Simulation summary

- clean (111) surface of copper in comparison with amorphous SiO₂ bearing 4.1 OH per square nanometer, initial uptake of isopropoxodimethylaluminium after the inhibitor bis(dimethylamino)dimethylsilane (100 Pa; a full layer wherever it stays), at 10 Pa precursor: transition-state theory on optB88-vdW//r2SCAN+rVV10 (no better than guessing on published processes) (remark: r2SCAN+rVV10 missed its lab check on sticking probabilities; first steps on ideal surfaces, not a film's selectivity; one patch of a glass that a learned potential made; the limits are for a further step that takes 1 s or no time; the reference surface relaxed to a lower form; the slab has a lower form; this approach missed its lab check on selectivity; uptake on Cu(111) may be too high; uptake on SiO2 is rough) lower bound on log10(r_uptake on Cu(111) / r_uptake on SiO₂) at 350 °C 0.4, orders of magnitude by which uptake on Cu(111) is faster than on SiO₂ at 350 °C, upper limit 1.5